First-principles data

Calculations on AlCl adsorbed on Ru(0001) (in-plane cell area 1.02 nm²) with RPBE//rev-vdW-DF2 (remark: not checked against measurements; lies above a mixture of thinner and denser layers in rev-vdW-DF2) yield a mean adsorption energy per adsorbate (negative if bound) (2.9 per nm²) of -2.68 eV, a mean adsorption energy per adsorbate (negative if bound) (3.9 per nm²) of -2.66 eV and a mean adsorption energy per adsorbate (negative if bound) (5.9 per nm²) of -2.72 eV.